Calculated properties

At the r2SCAN level, ordered ZnS0.8Se0.2 in Cm shows an average distance from the Zn site to its 4 nearest neighbors of 2.358 Å. According to r2SCAN, CaPt4Y3Zn2 in C2 has an average distance from the Zn site to its 4 nearest neighbors of 2.613 Å.